Computed values

1. CeOsSi (No. 129): DFT (r2SCAN) worst-axis resistivity scaling figure of merit ρ0 × λ 28.2 ×10⁻¹⁶ Ω m²
2. LuPtAl (Pnma): DFT (r2SCAN) worst-axis resistivity scaling figure of merit ρ0 × λ 25.2 ×10⁻¹⁶ Ω m²